formula & case & functional & remark & result \\
\hline
amorphous SiO$_{2}$ film surface with an areal OH density of 4.1/nm² & reaction O-H* + GaCl3 → O-GaCl2* + HCl at a full inhibitor layer of (dimethylamino)trimethylsilane (bound by SiMe3(NMe2) + H* → SiC3H9* + C2H7N; 2.8 per nm²), less one molecule per cell,, at a gas pressure of 10 Pa, in a 1.45 nm² simulation cell & transition-state theory on r2SCAN+rVV10 & not checked against measurements; one patch of a glass that a learned potential made; the slab has a lower form; with estimated vibrations & log10 k$_{des}$ (k$_{des}$ in s⁻¹) for the gaseous product at 250 °C 11.9; base-10 logarithm of the reactive sticking coefficient, 250 °C -1.7 \\
amorphous HfO2 with 6.7 OH per nm², carrying the product of WCl5 → WCl4* + Cl* & reaction WCl4* + H2 → WHCl3* + HCl, 1.19 nm² cell, gas at 10 Pa & transition-state theory on r2SCAN+rVV10 & not checked against measurements; one patch of a glass that a learned potential made & log10 k$_{des}$ (k$_{des}$ in s⁻¹) for the gaseous product at 250 °C 10.9; base-10 logarithm of the reactive sticking coefficient, 250 °C -14.1 \\
amorphous WO3 with 4.1 OH per nm² (a model of tungsten's native oxide), carrying the product of O-H* + Mo(NtBu)2(NMe2)2 → O-Mo(NtBu)2(NMe2)* + HNMe2 & reaction Mo(NtBu)2(NMe2)* + H2 → MoH(NtBu)2* + HNMe2, at a gas pressure of 10 Pa, in a 1.46 nm² simulation cell & transition-state theory on r2SCAN+rVV10 & not checked against measurements; one patch of a glass that a learned potential made; the precursor's own reaction is doubtful & log10 k$_{des}$ (k$_{des}$ in s⁻¹) for the gaseous product at 250 °C 11.6; base-10 logarithm of the reactive sticking coefficient, 250 °C -15.2 \\
amorphous Ta2O5 with 4.7 OH per nm² & reaction [C2H3O2]H* + Ru(EtCp)2 → [C2H3O2]Ru(EtCp)* + EtCpH (Ru(EtCp)2 = bis(ethylcyclopentadienyl)ruthenium) at a full inhibitor layer of acetic acid (bound by AcOH + OH* → C2H3O2* + H2O; 3.9 per nm²), 1.27 nm² cell, gas at 10 Pa & transition-state theory on rev-vdW-DF2//r2SCAN+rVV10 & not checked against measurements; one patch of a glass that a learned potential made; the reference layer relaxed to a lower form; the slab has a lower form; with estimated vibrations & log10 k$_{des}$ (k$_{des}$ in s⁻¹) for the gaseous product at 250 °C 10.1 \\
β-Si3N4(0001) with 6.0 OH and 6.0 NH per nm², carrying the product of O-H* + MoCp2H2 → O-MoH(C5H5)2* + H2 & reaction MoH(C5H5)2* + H2 → MoH2(C5H5)2* + H* (with that H on an atom that held the fragment, and then MoC10H12 leaves to the gas), at a gas pressure of 10 Pa, in a 1.50 nm² simulation cell & transition-state theory on r2SCAN+rVV10 & not checked against measurements; the slab has a lower form & log10 k$_{des}$ (k$_{des}$ in s⁻¹) for the gaseous product at 250 °C 10.6; base-10 logarithm of the reactive sticking coefficient, 250 °C -15.8 \\
bare Rh(111) slab & reaction [C6H5N]H* + Hf(NMe2)4 → [C6H5N]Hf(NMe2)3* + HNMe2 (Hf(NMe2)4 = tetrakis(dimethylamido)hafnium) at a full inhibitor layer of aniline (bound by aniline → C6H6N* + ½ H2; 3.0 per nm²), at a gas pressure of 10 Pa, in a 0.99 nm² simulation cell & transition-state theory on r2SCAN+rVV10 & not checked against measurements; r2SCAN+rVV10's magnetism here may be an artefact; with estimated vibrations & log10 k$_{des}$ (k$_{des}$ in s⁻¹) for the gaseous product at 250 °C 10.7; base-10 logarithm of the reactive sticking coefficient, 250 °C -7.5 \\
Cu$_{2}$O(100) with 5.6 bridging OH per nm² (a model of copper's native oxide), carrying the product of O-H* + WF$_{6}$ → O-WF$_{5}$* + HF & reaction WF5* + H2 → WHF4* + HF, at a gas pressure of 10 Pa, in a 1.43 nm² simulation cell & transition-state theory on r2SCAN+rVV10 & not checked against measurements; the path was followed in a higher electronic state & log10 k$_{des}$ (k$_{des}$ in s⁻¹) for the gaseous product at 250 °C 10.4; base-10 logarithm of the reactive sticking coefficient, 250 °C -17.7 \\
pristine TiN(100) & reaction Mo(cht)(CO)3 → Mo(cht)(CO)2* + CO* (and then CO leaves to the gas; Mo(cht)(CO)3 = tricarbonyl(cycloheptatriene)molybdenum) at a full inhibitor layer of acetylacetone (enol) (bound by Hacac → C5H7O2* + ½ H2; 3.4 per nm²), less one molecule per cell,, at a gas pressure of 10 Pa, in a 1.78 nm² simulation cell & transition-state theory on r2SCAN+rVV10 & not checked against measurements; a spectator ligand has slipped on or left its metal; with estimated vibrations & log10 k$_{des}$ (k$_{des}$ in s⁻¹) for the gaseous product at 250 °C 6.8; base-10 logarithm of the reactive sticking coefficient, 250 °C -11.7 \\
bare C54-TiSi2(001) & reaction [C2H5O]* + MoCl5 → Cl* + [C2H5O]MoCl4 at a full inhibitor layer of ethanol (bound by EtOH → C2H5O* + H*; 5.1 per nm²), 1.57 nm² cell, gas at 10 Pa & transition-state theory on optB88-vdW//r2SCAN+rVV10 & not checked against measurements; the separated products may be too high; the slab has a lower form; with estimated vibrations & log10 k$_{des}$ (k$_{des}$ in s⁻¹) for the gaseous product at 400 °C 12.5 \\
Si(110), with one H on each top Si atom & reaction Mo(CO)6 → Mo(CO)5* + CO, 1.25 nm² cell, gas at 10 Pa & transition-state theory on optB88-vdW//r2SCAN+rVV10 & not checked against measurements & log10 k$_{des}$ (k$_{des}$ in s⁻¹) for the gaseous product at 250 °C 12.7 \\
disordered RuO2 layer on Ru(0001), with 3.8 OH per nm² (a model of ruthenium's native oxide), carrying the product of O-H* + MoOF4 → O-MoOF3* + HF & reaction MoOF3* + H2 → MoHOF2* + HF, at a gas pressure of 10 Pa, in a 1.57 nm² simulation cell & transition-state theory on r2SCAN+rVV10 & not checked against measurements; one patch of a glass that a learned potential made & log10 k$_{des}$ (k$_{des}$ in s⁻¹) for the gaseous product at 250 °C 12.9; base-10 logarithm of the reactive sticking coefficient, 250 °C -17.0 \\
(0001) face of 4H-SiC with a single hydrogen atom on every outermost silicon & reaction Si-H* + MoCl5 → Si-Cl* + MoHCl4, at a gas pressure of 10 Pa, in a 0.98 nm² simulation cell & transition-state theory on HSE06-D3(BJ)//r2SCAN+rVV10 & not checked against measurements; on the hexagonally stacked one of this polytype's two terraces & log10 k$_{des}$ (k$_{des}$ in s⁻¹) for the gaseous product at 250 °C 12.5 \\
bare Mo(110) slab & reaction [CHO2]* + Mo(CO)6 → [CHO2]Mo(CO)5* + CO at a full inhibitor layer of HCOOH (bound by HCOOH → CHO2* + ½ H2; 7.2 per nm²), less one molecule per cell,, at a gas pressure of 10 Pa, in a 1.54 nm² simulation cell & transition-state theory on r2SCAN+rVV10 & not checked against measurements; with estimated vibrations & log10 k$_{des}$ (k$_{des}$ in s⁻¹) for the gaseous product at 250 °C 2.4; base-10 logarithm of the reactive sticking coefficient, 250 °C -13.6 \\
amorphous TiO$_{2}$ film surface with an areal OH density of 4.1/nm² & reaction O-H* + Ru(EtCp)(NC4H4) → O-Ru(EtCp)* + pyrrole (Ru(EtCp)(NC4H4) = (ethylcyclopentadienyl)(pyrrolyl)ruthenium), at a gas pressure of 10 Pa, in a 1.46 nm² simulation cell & transition-state theory on HSE06-D3(BJ)//r2SCAN+rVV10 & not checked against measurements; one patch of a glass that a learned potential made & log10 k$_{des}$ (k$_{des}$ in s⁻¹) for the gaseous product at 250 °C 9.5 \\
amorphous Al$_{2}$O$_{3}$ film surface with an areal OH density of 7.2/nm² & reaction O-H* + MoO2Cl2 → O-MoO2Cl* + HCl at a full inhibitor layer of butylsilane (bound by SiH3(nBu) + H* → SiC4H11* + H2; 2.7 per nm²), at a gas pressure of 10 Pa, in a 1.11 nm² simulation cell & transition-state theory on r2SCAN+rVV10 & not checked against measurements; one patch of a glass that a learned potential made; the slab has a lower form; with estimated vibrations & log10 k$_{des}$ (k$_{des}$ in s⁻¹) for the gaseous product at 400 °C 12.6; base-10 logarithm of the reactive sticking coefficient, 400 °C -2.0 \\